First-principles data

crystal, space group, system, theory, calculated smallest valence-to-conduction band gap at the same k-point [eV]
ordered CdGe0.5Si0.5O3, R3, "uniaxial strain ∥ [0001]: +2.4%, transverse dimensions constant", HSE06 hybrid DFT, 3.643
Sn2ZnO3, C2/m, +3% equibiaxial strain in (001), r2SCAN meta-GGA, 2.060
PbAl2HfO6, R32, -, HSE06@PBE, 4.606
Pb3ZnSe4, R-3m, -, r2SCAN0, 1.476